Calculations on the reaction BC* → B* + C* on Ru(0001) with r2SCAN+rVV10//rev-vdW-DF2 (remark: the same calculation in rev-vdW-DF2 missed its lab check) yield an activation energy from the adsorbed reactant of 0.92 eV. Calculations on the elementary step cyclo[C(CH2CH3)CH2CH2CH2CH2CH]* → cyclo[C(CH2CH3)CH2CH2CH2CHCH]* + H* on the Mo(321) surface with RPBE//rev-vdW-DF2 yield an activation energy from the adsorbed reactant of 0.33 eV and a transition-state energy relative to the gas-phase reactant of -0.02 eV.